formula, space group, case, method, remark, result
regular Si-N bond near the interface of nitrided SiO2 on Si0.75Ge0.25(110) strained to Si, -, "0.2 Å into the amorphous SiO2 from interface 1, total charge 0, reaction: Si-N + H2 → Si-H + H-N", r²SCAN + transition-state theory with a kT/h prefactor, one path at one site in one model; may include a change elsewhere in the stack; not checked against measurements, log₁₀ of the forward reaction rate (s⁻¹) including zero-point energy at 125 °C 0.4; log₁₀ of the forward reaction rate (s⁻¹) including zero-point energy at 400 °C 5.7; log10 of the ZPE-corrected reverse rate constant in s⁻¹ at 125 °C -9.0; log10 of the ZPE-corrected reverse rate constant in s⁻¹ at 400 °C 0.2
vacuum-separated Hf0.5Zr0.5O2 (011) slab containing 8 cation planes and constructed from the non-centrosymmetric orthorhombic structure (space group Pca2_1), -, "polarization along the c axis, alternating Hf/Zr layers, OH⁻ added to the positive side and H⁺ to the negative side, 2 of each per 37 Å² surface cell", one-shot HSE06 on r²SCAN+rVV10 orbitals and geometries, not checked against measurements; includes the effect of the field from its faces' net charge; the bare film is only metastable; it may have no barrier to the lower form; only metastable, "total-energy change per pair of compensating surface charges, relative to the bare film, with H2O consumed (negative if favored) -1.339 eV"
adsorbate-free Ru (0001) facet, -, "C atom (bonded to H, 2 C and Hf, and to Ru of the surface) of intact adsorbed Hf(MeCp)2Me(OMe), surface coverage 0.63 nm⁻²", r²SCAN+rVV10, "partly dissociated, with a bond stretched by over 18%; at best metastable, as a reacted form is lower", bond length d(C-H) 1.12 Å; bond distance R(C–C) 1.43 Å; bond length d(C-Hf) 2.45 Å; C(adsorbate)-Ru(surface) bond distance 2.53 Å; z coordinate relative to the highest non-hydrogen atom of the slab without adsorbate 2.6 Å
(001)-oriented polar orthorhombic Hf0.5Zr0.5O2 film (space group Pca2_1) between two short-circuited RuAl(110) electrodes, -, "8 cation planes thick, ordered alloy, CsCl-type RuAl strained to fit the film, abrupt single-domain model, polarization counted from cubic fluorite, with 1/2 O removed and 1/2 F added for each outermost cation at its top interface, polarized away from the top interface, planes counted from the interface that the polarization points away from", r²SCAN+rVV10, not checked against measurements, DOS at the Fermi level in cation layer 1 0.094 per eV per cation; DOS at the Fermi level in cation layer 2 0.0045 per eV per cation; DOS at the Fermi level in cation layer 3 0.00028 per eV per cation; DOS at the Fermi level in cation layer 4 2.5e-05 per eV per cation; DOS at the Fermi level in cation layer 5 4.3e-05 per eV per cation; DOS at the Fermi level in cation layer 6 0.00047 per eV per cation
reaction in which H2O2 in water oxidizes the germanium–silicon bond of the SiGe model cluster Ge(SiH3)(OH)2-SiH3, -, "6 extra explicit H2O, [etchant] = 1 M, multistep oxidation pathway", r²SCAN-D4/SMD//B3LYP-D4, "this method missed its lab check; in ωB97M-V/SMD it lies below a neighboring minimum, so is no barrier from that side", "first transition-state Gibbs energy referenced to infinitely separated reactants (silicon–oxygen bond formation and 2 hydrogen transfers, 25 °C) 57.3 kJ mol⁻¹; ΔG of TS2 vs. separated reactants (H transfer, 25 °C) 61.2 kJ mol⁻¹"
H/Ge(111) at a coverage of one H on every top-layer Ge atom, -, "etch step (*Ge)2GeF2 + HF(g) + H2O(g) → (*Ge)GeF3 + *GeH + H2O(g) (HF breaking the Ge-Ge back bond, with H2O as the proton's relay; once the site has reacted with 1 HF), periodic slab with a lateral area of 1.25 nm²", r²SCAN+rVV10, -, "Δμ_⊥ per cell (initial surface → TS, outward positive) 0.17 e Å; q_Hirshfeld(reacting F, TS) -0.22 e; q_Hirshfeld(reacting O, TS) -0.15 e; shift in the out-of-plane dipole per cell relative to the pre-step surface (positive toward vacuum, after reaction and loss of any volatile product) -0.16 e Å"
amorphous In-Zn-O with In:Zn = 2:1, -, "O atom (bonded to 3 In and 1 Zn; to 2 In and 2 Zn without the defect; 2.44 Å from the defect) at an O vacancy holding one H (charge +1; as H on metal; the missing O was bonded to 2 In and 2 Zn; nearest metals Zn at 1.8 Å, Zn at 2.0 Å, In at 2.1 Å, In at 3.0 Å and In at 3.7 Å)", HSE06 on r²SCAN geometries, such values missed their lab check; a learned potential made the glass; includes a lasting rearrangement of the glass, ¹⁷O quadrupole coupling constant (C_Q) -2.61 MHz
amorphous In-Ga-Zn oxide (In:Ga:Zn = 1:3:6), -, "21 Ga atoms, defect-free, quenched sample 8", r2SCAN, not checked against measurements; a learned potential made the glass, σ of the initial-state Ga 1s CLS over atoms 0.28 eV; minimum initial-state ΔBE(Ga 1s) referenced to the average BE -0.53 eV; maximum initial-state Ga 1s binding-energy shift relative to the mean over these atoms 0.66 eV
bare Si(111) reconstructed 2×2 with adatoms and rest atoms, -, "O atom (in C2H4O2; bonded to C, and to Si of the surface) of reacted acetic acid (inserted into a surface Si-Si bond), surface coverage 0.65 nm⁻²", r²SCAN ΔSCF on r²SCAN+rVV10 geometries, the real surface's full reconstruction is left out; other products may be lower, "O 1s binding energy (referenced to the vacuum level of the adsorbate-free surface, calibrated to one measured line) 536.16 eV"
amorphous Ga-Zn-O with Ga:Zn = 1:5, -, "H atom (neighbours Zn at 1.72 Å (which has 2 O), Zn at 1.80 Å (3 O); nearest O at 2.75 and 2.79 Å) at an O vacancy holding one H (charge -1; as H on metal; the missing O was bonded to 4 Zn; nearest metals Zn at 1.6 Å, Zn at 1.8 Å, Zn at 1.8 Å, Zn at 2.5 Å and Zn at 3.4 Å)", HSE06 on r²SCAN geometries, "such values missed their lab check, which had only other elements; a learned potential made the glass; metals trap two of the electrons, and in HSE06 such forms are almost never as stable as charge +1", ²H QCC (C_Q) 0.066 MHz; quadrupolar asymmetry 0.12
MgO, Fm-3m, "Ga on Mg's site next to interstitial H, charge 0, C3v symmetry, local vibrational mode: the 2nd highest of 2, a bend or wag of H across its bond to Ga, 2-fold degenerate", RPBE at r²SCAN's lattice, -, harmonic vibrational wavenumber 1181 cm^-1
(0001)-oriented β-Si3N4 with 6.0 NH2 and 6.0 NH surface species per nm², -, "gain peak (mostly the N-H stretch of hydrogen-bonded NH bonded to two Si) in the infrared difference spectrum (after less before, reacting groups only, field normal to the surface, 20 cm-1 line width) of the step N-HfCl(NH2)2* + NH3 → N-Hf(NH2)3* + HCl (earlier: HfCl4 binds at N-H and loses Cl as HCl, then NH3 replaces the grafted group's Cl with NH2, releasing HCl (twice)), lateral cell size 1.5 nm²", r²SCAN+rVV10, not checked against measurements; the product may have lower forms, "IR intensity gain per cell, expressed as a single line of equal peak height 18 km/mol"
amorphous Ga-Zn-O with Ga:Zn = 5:1, -, "O atom (bonded to 2 Ga and 2 Zn; to 2 Ga and 1 Zn without the defect; 3.91 Å from the defect) at interstitial H (charge -1; as a hydroxyl; nearest metals Zn at 2.5 Å, Ga at 2.5 Å, Zn at 2.6 Å, Ga at 2.8 Å and Ga at 3.0 Å)", LAK on r²SCAN geometries, such values missed their lab check; a learned potential made the glass; metals trap two of the electrons, ¹⁷O quadrupole coupling constant (C_Q) -3.21 MHz
gas-phase dissociative ionization e⁻ + Nb(NMe2)5 → Nb(NMe2)4 + NMe2⁺ (rearranged) + 2 e⁻, -, -, ωB97M-V//ωB97X-D3(BJ), not checked against measurements, thermodynamic threshold energy at 0 K 7.83 eV
magnesium aluminate spinel, #227, point defect Ta_i, DD-RSH-CAM, "a lower state may be missing; spin-orbit coupling matters here, and is left out; less sure for a partly filled d or f shell; an unsure finite-size correction; the host's gap may be too wide; this method missed its lab check", E(+4/+5) - E_VBM 3.87 eV; E_CBM - E(+4/+5) 5.37 eV
silanol-terminated α-quartz SiO2(0001) slab (geminal SiOH: 9.7 nm⁻²), -, "In atom (in C2H6In; bonded to 2 C, and to 2 O of the surface) of the adsorbed product of the step O-H* + InMe3 → O-InMe2* + CH4, surface coverage 0.70 nm⁻²", HSE06 ΔSCF on r²SCAN+rVV10 geometries, not checked against measurements; the product may have lower forms, XPS chemical shift of In 3d5/2 referenced to In bound to 3 C in gaseous In(CH3)3 0.05 eV